Calculated properties

- SrY2S4 (Pnma), electrons: HSE06 + SOC thermopower at 900 K for a doping level of 1e+18 cm⁻³ -573 μV/K, thermopower at 900 K for a doping level of 1e+19 cm⁻³ -376 μV/K, thermopower at 900 K for a doping level of 1e+20 cm⁻³ -189 μV/K, thermopower at 900 K for a doping level of 1e+21 cm⁻³ -66 μV/K
- GdZnAsO (P4/nmm, #129): DFT-r2SCAN rms displacement of O along c at 298 K 0.093 angstrom, 298 K rms displacement ⟨u_⊥c²⟩^(1/2) of oxygen atoms 0.076 angstrom
- AgCd2GaS4 (I-42m): r2SCAN + SOC undoped a-axis Seebeck coefficient at 900 K -649 μV/K, intrinsic S_cc(900 K) -689 μV/K
- full-Heusler Fe2NbAl (Fm-3m), at 600 K: DFT-r2SCAN median heat-carrier MFP 27 nm, v_median of heat-carrying phonons 3.6 km s⁻¹, median lifetime of heat-carrying phonons 9.1 ps